Compound, Symmetry, Theory, Remark, Total magnetic moment per atom [Bohr magnetons per atom]
Cu2ZrY, "Fm-3m, #225", AM05, doubtful, 0.0